Calculated properties

RPBE+D3 predicts that a nanosheet of Sn₃GeS₄Se₄ has a formation energy from the elements of -0.29 eV per atom. LDA predicts that a nanosheet of SnPtS₂Se₂ (Pm, no. 6) (1 layer) has a formation energy from the elements of -0.40 eV per atom. PBE gives Na₃Ag₂Cl₅ (sodium silver chloride) (C2/m, no. 12) a formation energy from the elements of -1.29 eV per atom. r2SCAN gives ordered GaAs₀.₅Sb₀.₅ (P3m1, no. 156) a formation energy from the elements of -0.29 eV per atom.